HSE06 predicts that ZrTaC2 (P-3m1) has a calculated electronic band gap of 0.00 eV.
r2SCAN gives Mg3Sn2ZnO6 (P4mm) (at 3 GPa) a calculated electronic band gap of 1.85 eV.
r2SCAN gives InGa2 (I4/mmm) a calculated electronic band gap of 0.00 eV.
HSE06 predicts that CaLaY2Te4 (P2/m) (-0.8% uniaxial strain along [001]) has a calculated electronic band gap of 0.00 eV.
sX-LDA gives BaSrHgGe (F-43m) a calculated electronic band gap of 0.00 eV.
r2SCAN gives Cu2Ge3 (P63/mmc) (on the lattice of Au2Ge3) a calculated electronic band gap of 0.00 eV.
MS0 gives IrO3 (iridium trioxide) (R-3c) (+2% biaxial strain in the (11-20) plane) a calculated electronic band gap of 0.00 eV.
M06-2X gives CuAl2AsSe2 (I-4m2) (on the lattice of CuAl2PSe2) a calculated electronic band gap of 4.50 eV.